- tetragonal potassium thallium calcium chloride (KTlCaCl4) (I4mm, tetragonal): r2SCAN+rVV10 electron effective mass 1.00 m_0
- monoclinic Sr2CmOsO6 (P2_1/c, monoclinic): r²SCAN net magnetic moment 4 μB per formula unit, J_s 0.33 T
- cubic intermetallic HfRhSn (F-43m, cubic): r²SCAN number of electrons in occupied 5d states per Hf atom 2.7, centre of gravity of the occupied Hf 5d states with respect to the Fermi energy -2.05 eV, number of electrons in occupied 4d states per Rh atom 8.4, centre of gravity of the occupied Rh 4d states with respect to the Fermi energy -2.59 eV, number of electrons in occupied 5s states per Sn atom 1.3, centre of gravity of the occupied Sn 5s states with respect to the Fermi energy -7.55 eV
- triclinic Tl2MoI4Cl2 (P-1, triclinic): HSE theoretical E_g (direct) 0.64 eV
- monoclinic aluminum tungsten oxide (AlWO4) (C2/m, monoclinic): r2SCAN+U shifted to the HSE06 gap refractive index at 589 nm for light polarized at 42° to a 2.20, refractive index at 45° from [001] at a wavelength of 589 nm 2.41, index of refraction along b at a wavelength of 589 nm 2.82
- orthorhombic C5H9N2O8Yb (C222_1, orthorhombic): r2SCAN+rVV10 theoretical E_g (direct) 1.06 eV, theoretical SOC-corrected band gap 0.80 eV
- monoclinic barium indium phosphide (Ba8In2P) (C2/m, monoclinic): r²SCAN Ba–P nearest-neighbor distance 3.16 Å, Ba–In nearest-neighbor distance 3.53 Å
- orthorhombic Y3SbSe6 (Cmc2_1, orthorhombic): r2SCAN+rVV10 number of electrons in occupied 4d states per Y atom 1.8, number of electrons in occupied 5s states per Sb atom 1.9, normalized first moment of the occupied Sb 5s projected density of states about the VBM -8.49 eV, number of electrons in occupied 5p states per Sb atom 2.4, number of electrons in occupied 4p states per Se atom 4.7, normalized first moment of the occupied Se 4p projected density of states about the VBM -2.47 eV
- orthorhombic bismuth iron titanium oxide (Bi6FeTi4O18) (Fmm2, orthorhombic): r2SCAN+U DOS effective mass m_d* of the conduction band 1.2 m_0, electron effective density of states (Nc) at 300 K 3.4e+19 cm^-3, CB1–CB2 separation within the CBM spin channel 0.02 eV, effective mass of holes 19 m_0, hole DOS effective mass 9.4 m_0, effective valence band density of states (300 K) 7.2e+20 cm^-3
- tetragonal Tl2SnCl2F2 (I4/mmm, tetragonal): r2SCAN+rVV10 shifted to the HSE06 gap refractive index at 589 nm (E ⊥ c) 2.25, refractive index for 589 nm light polarised parallel to the c-axis 2.47
- orthorhombic calcium aluminum phosphide (Ca3AlP3) (Pnma, orthorhombic): r²SCAN mean Bader charge on calcium atoms 1.43 e, mean Bader charge on aluminum atoms 2.07 e, mean Bader charge on phosphorus atoms -2.13 e
- trigonal intermetallic Ca2PdAu6 (P-3m1, trigonal): r²SCAN theoretical band gap 0.0 eV
- Sr4InBi8 (Pmm2): r2SCAN+rVV10 density of states at the Fermi energy including spin-orbit interaction 0.38 per eV per atom
- monoclinic lanthanum yttrium scandium oxide (La3YSc4O12) (Pm, monoclinic): r²SCAN mean Bader charge on lanthanum atoms 2.12 e, mean Bader charge on yttrium atoms 2.23 e, mean Bader charge on scandium atoms 2.07 e, mean Bader charge on oxygen atoms -1.41 e
- purple plague (AuAl2) (Fm-3m): r²SCAN bulk elastic modulus 119 GPa
- orthorhombic BaTi4O9 (BT4) (Pmmn, orthorhombic): r²SCAN EFG V_zz (Ba) -1.27 ×10²¹ V/m², EFG asymmetry parameter η at the Ba site 0.35, absolute value of eQV_zz/h at the barium nucleus 7.24 MHz, maximum barium nuclear quadrupole resonance (NQR) frequency 3.69 MHz
- monoclinic rubidium vanadium fluoride (Rb3VF6) (C2/m, monoclinic): HSE theoretical band gap 3.7 eV
- K3ScSi2O7 (P63/mmc): r²SCAN EFG V_zz (Sc) -0.23 ×10²¹ V/m², EFG asymmetry parameter η at the Sc site 0.00, absolute value of eQV_zz/h at the scandium nucleus 1.20 MHz, maximum scandium nuclear quadrupole resonance (NQR) frequency 0.258 MHz, EFG V_zz (Si) 2.61 ×10²¹ V/m², EFG asymmetry parameter η at the Si site 0.00
- monoclinic intermetallic Y2Cu2In3 (C2/m, monoclinic): r²SCAN colour parameter L* 79, a* value 2, CIE b* 4, chroma C* 5
- Tutton salt Cs2Fe(SO4)2·6H2O: r2SCAN+U average spin moment per Fe atom including induced moments 4 μ_B
- orthorhombic intermetallic Ta5NiRu6 (Immm, orthorhombic): r²SCAN Fermi-level density of states 0.52 per eV per atom
- Nb3Rh2Pt3 (Pmmm): r²SCAN colour parameter L* 84, a* value 0.00, CIE b* 2, chroma C* 2
- monoclinic LaYO2Se (P2_1/m, monoclinic): r²SCAN electron effective mass 1.10 m_0
- monoclinic cesium magnesium neptunium selenide (Cs2MgNp2Se6) (C2/m, monoclinic): HSE theoretical E_g (direct) 2.38 eV
- Nd3Tl5 (Cmcm): r²SCAN ⟨V_Bader⟩(Nd) 23.2 Å^3, ⟨V_Bader⟩(Tl) 31.7 Å^3
- rhombohedral intermetallic MgZn17In (R3m, rhombohedral): r²SCAN density 6.98 g cm⁻³
- rhombohedral magnesium gallium chromium sulfide (Mg2GaCr3S8) (R-3m, rhombohedral): r²SCAN formation energy relative to the convex hull 28 meV atom⁻¹, cohesive energy per atom 4.06 eV/atom, density 3.31 g cm⁻³
- trigonal Y3AsTe2 (P-3m1, trigonal): r2SCAN+rVV10 free-carrier plasma frequency 4.28 eV, rms electron group velocity at E_F 6.56 ×10⁵ m/s, ρ_0 × λ 18.6 ×10⁻¹⁶ Ω m², smallest intraband plasma frequency 4.26 eV, maximum Drude plasma frequency 4.29 eV, ρλ product along the best axis 18.2 ×10⁻¹⁶ Ω m²
- hexagonal barium calcium telluride (BaCaTe2) (P6_3/mmc, hexagonal): r2SCAN+rVV10 DOS effective mass m_d* of the conduction band 1.2 m_0, electron effective density of states (Nc) at 300 K 3.2e+19 cm^-3, CB1–CB2 separation 0.57 eV, effective mass of holes 0.42 m_0, hole DOS effective mass 0.59 m_0, effective valence band density of states (300 K) 1.1e+19 cm^-3
- trigonal intermetallic LaY3Al8 (P3m1, trigonal): r²SCAN V/N 21 Å^3/atom
- Sr2MgWO6 (P21/c): r²SCAN mean Bader charge on strontium atoms 1.64 e, mean Bader charge on magnesium atoms 1.76 e, mean Bader charge on tungsten atoms 3.13 e, mean Bader charge on oxygen atoms -1.36 e
- rhombohedral LaAl3(BO3)4 (R32, rhombohedral): r²SCAN ⟨V_Bader⟩(La) 17.0 Å^3, ⟨V_Bader⟩(Al) 3.2 Å^3, ⟨V_Bader⟩(B) 1.4 Å^3, ⟨V_Bader⟩(O) 12.8 Å^3